Computed values

With PBEsol on rescaled r2SCAN geometries, we obtain for mode I cleavage on (211) in copper (Cu) in Fm-3m, cubic (interlayer spacing 0.73 Å at the cleavage plane) (remark: not checked against measurements) a relaxed work of separation (both faces together, in the 1×1 cell) of 3.76 J/m², a rigid work of separation (both faces together, unrelaxed) of 3.85 J/m² and a peak traction (in rigid separation, estimated at r2SCAN's peak opening) of 23.8 GPa. Calculations on cleavage on the (211) plane of Al in Fm-3m (cut between atomic planes 0.81 Å apart) with PBEsol on rescaled r2SCAN geometries (remark: not checked against measurements) yield a relaxed work of separation (both faces together, in the 1×1 cell) of 2.24 J/m², a rigid work of separation (both faces together, unrelaxed) of 2.29 J/m² and a peak traction (in rigid separation, estimated at r2SCAN's peak opening) of 12.5 GPa.